DFT results

According to GGA-PBEsol, Ru$_{Co}$ in Hf$_{2}$MnCo$_{3}$ (R$\bar{3}$m, #166) (sublattice concentration 1/12) (remark: doubtful) has a net spin magnetic moment per cell of 9.801 μB. According to GGA-PBEsol, Pd$_{Ni}$ (site 2 of 2) in TiNi$_{3}$Si$_{8}$ (R$\bar{3}$m, #166) (sublattice concentration 1/12) has an energy of substitution of 0.74 eV. At the GGA-PBEsol level, a (010)-oriented surface of MgOsO$_{4}$ (Cmmm, #65) (6.5 Å thick film) shows a surface energy of 0.65 J/m^2. At the GGA-PBEsol level, a (110)-oriented surface of Co$_{3}$Cu (P4/mmm, #123) (8.7 Å thick film) shows an average nearest-neighbor distance ⟨d$_{NN}$⟩ of 2.400 Å, a slab thickness d between the centres of the outermost atoms of 7.006 Å and a minimum distance between any two atoms of 2.351 Å. According to r2SCAN+SOC, In$_{Mg}$ (next to 8 Mg) in Mg$_{14}$YSc (P4/mmm, #123) (7.14% In-doped) has a DOS within ~0.4 eV of E$_{F}$ of 0.474 states/eV per atom. According to GGA-PBEsol, LaPdAuSn$_{2}$ (P2$_{1}$/m, #11) has an average volume per atom of 22.8 A^3/atom. According to TM, Mo substituting for Hf in HfRhNiZn (I-4m2) (1 in 8) (remark: doubtful: it includes the strain energy of another functional's geometry) has an energy of substitution of 1.93 eV. At the vdW-DF3-opt2 level, SrZr$_{2}$Pt$_{2}$ (I4/mmm, #139) shows a DOS within ~0.4 eV of E$_{F}$ of 0.597 states/eV per atom. At the r²SCAN level, a (100)-oriented surface of Ir$_{2}$Zn$_{2}$B (P4/mbm, #127) (11.3 Å thick film) shows a work function of 4.34 eV. At the r²SCAN level, Zn substituting for Ag in NaAgIn2Te4 (I-4) (1 in 4) shows a lattice constant a of 6.753 Å, a c-axis length of 12.71 Å, a ⟨d$_{NN}$⟩ (dopant site, 4-fold coordination) of 2.691 Å and a relative variation of the volume per atom of 0.129 %. According to N12, a (111)-oriented surface of Ni$_{6}$In$_{2}$N (Fm$\bar{3}$m, #225) (17.3 Å thick film) has a DOS within ~0.2 eV of E$_{F}$ of 0.707 states/eV per atom. According to HSEsol, a (10$\bar{1}$0)-oriented surface of hexagonal Ti$_{3}$Sn (5.1 Å thick film) has a work function of 4.54 eV.